First-principles data

Experimentally, unstrained CuScO2 (phase not stated) has an optical gap of 3.3 eV. We ran PBE0 on CuScO2 (copper scandium oxide) in P63/mmc (using the CuGaO2 cell parameters) and found that its theoretical energy band gap is 4.18 eV.